We ran one-shot HSE06 on r2SCAN+rVV10 orbitals and geometries on a free-standing (100) film of 6 cation layers cut from polar orthorhombic (Pca21) HfO2 (polar axis c, with 1 NH3 taken up on each face per 25 Å² cell) (remark: not checked against measurements; the bare film is only metastable) and found that its energy change from the bare film (per NH3 taken up, negative if favorable) is -1.019 eV.
When an unsupported 6-cation-layer ZrO2 (100) slab cleaved from the antipolar Pbca phase (indexed in a 10.1 × 5.3 × 5.1 Å basis, double-sided H2O adsorption, 1 per side per 27 Å² cell) is calculated with HSE06 on r2SCAN+rVV10 geometries (remark: the same calculation in r2SCAN+rVV10 missed its lab check; the bare film is only metastable), the energy change from the bare film (per H2O taken up, negative if favorable) is -1.659 eV.
We ran r2SCAN+rVV10 on a t-Hf0.5Zr0.5O2 (001) slab in vacuum (P42/nmc, 6 cation layers) (Miller indices referred to a 3.6 × 3.6 × 5.2 Å cell, alternating Hf and Zr planes, 1 O each replaced by 2 Cl per surface per 26 Å² cell) (remark: not checked against measurements; the bare film is only metastable; it may have no barrier to the lower form; only metastable) and found that its energy change from the bare film (per O replaced by 2 Cl, taking up HCl and giving off H2O, negative if favorable) is -0.487 eV and its change in ionisation energy from the bare film (from the bulk band edge, mean of both faces) is 1.06 eV.